Calculated properties

When the band of the symmetric C-H stretch of CH3 bonded to N (2 modes per cell) at the reacting site before the step (O)2Hf(NEtMe)2* + H2O → (O)2Hf(NEtMe)(OH)* + HNEtMe (earlier: Hf(NEtMe)4 binds at O-H and loses NEtMe as HNEtMe, then the grafted group loses NEtMe as HNEtMe to another O-H) on amorphous SiO2 with 4.1 OH/nm² (supercell cross-section 1.5 nm²) is calculated with r2SCAN+rVV10 (remark: such values missed their lab check in r2SCAN+rVV10; one small patch, and a learned potential made the glass), the ω_harm (intensity-weighted mean) is 2951 cm-1, the anharmonic frequency (Morse estimate) is 2815 cm-1 and the harmonic vibrational frequency upon H-to-D isotopic substitution is 2119 cm-1.

We ran rev-vdW-DF2 on the band of the scissor of NH2 bonded to Si (one mode per cell) at the reacting site after the step N-Hf(NH2)(NMe2)2* + NH3 → N-Hf(NH2)2(NMe2)* + HNMe2 (earlier: Hf(NMe2)4 binds at N-H and loses NMe2 as HNMe2, then NH3 replaces the grafted group's NMe2 with NH2, releasing HNMe2) on β-Si3N4(0001) functionalized with NH2 at 6.0/nm² and NH at 6.0/nm² (supercell cross-section 1.5 nm²) (remark: such values missed their lab check in r2SCAN+rVV10; the product may have lower forms) and found that its harmonic frequency is 1497 cm-1.

When the band of the Si-Cl stretch of Cl bonded to Si (one mode per cell) at the reacting site before the step Cl* + H* → HCl(g) (at neighbouring atoms of two dimers in one row (Si-Cl and C-H)) on otherwise adsorbate-free Si(001)(2×1) (supercell cross-section 2.4 nm²) is calculated with rev-vdW-DF2, the harmonic frequency is 479 cm-1.

When the C-Y pair (C(O)–Y(Hf)) in monoclinic HfO2 (space group No. 14) (charge +2, at a 3-fold site of O, C1 symmetry, local vibrational mode: the 2nd highest of 2, mainly a stretch of O-C) is calculated with PBEsol at r2SCAN's lattice (remark: its lab check passed, but had no case like this), the harmonic vibrational frequency is 914 cm-1.

When Fe on Ga's site next to interstitial Li in wurtzite GaN (space group P63mc) (charge 0, Cs symmetry, local vibrational mode: the highest of 6) is calculated with HSE06 at r2SCAN's lattice, the harmonic vibrational frequency is 779 cm-1.